DFT results

ZnHgSiSe2S2 (P-4), -1.5% equibiaxial strain in (110)
functional: DFT-PBEsol
hole conductivity effective mass (directional harmonic mean): 0.563 m_e
ΔE vs. the undeformed cell: 3.308 meV per atom
avg. in-plane stress (+ = tension): -1.394 GPa

scandium orthoaluminate (R3m)
functional: DFT-PBE
hole conductivity effective mass (directional harmonic mean): 0.887 m_e
shear modulus (VRH average): 95.21 GPa
Young's modulus (Voigt–Reuss–Hill average): 245.2 GPa
C11: 306.3 GPa
C12: 140.9 GPa
experimental value: ScAlO3 (perovskite, Pnma): shear modulus 140 GPa (isotropic aggregate value)

Pt2SnS6 (P-31m), (0001) biaxial strain, ε_∥ = +2%, ε_⊥ = 0
functional: DFT (LDA)
hole conductivity effective mass (directional harmonic mean): 0.859 m_e

WMo3S7Se (P3m1), -1% biaxial strain in the (0001) plane
functional: vdW-DF-C09
hole conductivity effective mass (directional harmonic mean): 0.991 m_e

Hg3PbSe2Te2 (Cm)
functional: PBE+D3(BJ)
remark: doubtful: the gap is so narrow that the bands may be inverted
hole conductivity effective mass (directional harmonic mean): 0.648 m_e

ordered Hf0.25Ti0.75O2 (Immm), +2.4% equibiaxial strain in (001)
functional: DFT (r2SCAN)
hole conductivity effective mass (directional harmonic mean): 2.121 m_e
avg. in-plane stress (+ = tension): 13.64 GPa

Ge5SiN8 (Pm), -1% uniaxial strain along [010]
functional: DFT (LDA)
remark: doubtful
hole conductivity effective mass (directional harmonic mean): 4.375 m_e

TlZnLaMoO6 (F-43m)
functional: AM05
hole conductivity effective mass (directional harmonic mean): 1.091 m_e

Sn2Si3Ge5 (Imm2)
functional: GLLB-SC
hole conductivity effective mass (directional harmonic mean): 0.091 m_e

SnGe2SiO8 (C2/m), -1% equibiaxial strain in (001)
functional: PBEsol+D3
hole conductivity effective mass (directional harmonic mean): 1.384 m_e

ordered CaTe0.75Se0.25 (Pm-3m)
functional: DFT-PBEsol
hole conductivity effective mass (directional harmonic mean): 0.309 m_e
shear modulus (VRH average): 26.99 GPa
Young's modulus (Voigt–Reuss–Hill average): 66.86 GPa
C11: 98.39 GPa
C12: 14.75 GPa

TaPb2LuO6 (P4/mmm)
functional: DFT (r2SCAN)
remark: doubtful
hole conductivity effective mass (directional harmonic mean): 0.875 m_e